scalar-relativistic r²SCAN gives an isolated neutral S–Os atom pair (lowest state identified, spin-unrestricted SCF) a number of excess majority-spin electrons at a distance of 0.7 Å of 2, a number of excess majority-spin electrons at a distance of 0.8 Å of 2, a number of excess majority-spin electrons at a distance of 0.9 Å of 2, a number of excess majority-spin electrons at a distance of 1 Å of 2, a number of excess majority-spin electrons at a distance of 1.1 Å of 2 and a number of excess majority-spin electrons at a distance of 1.2 Å of 0.00. scalar-relativistic r²SCAN gives an isolated neutral Co–Rh atom pair (lowest state identified, spin-unrestricted SCF) a number of excess majority-spin electrons at a distance of 1.6 Å of 4, a number of excess majority-spin electrons at a distance of 1.8 Å of 4 and a number of excess majority-spin electrons at a distance of 2 Å of 4.